First-principles data

| compound | space group | functional | formation energy [eV per atom] |
|---|---|---|---|
| tetragonal Mn3NiN | P4/nmm, tetragonal | r2SCAN+rVV10 | -0.39 |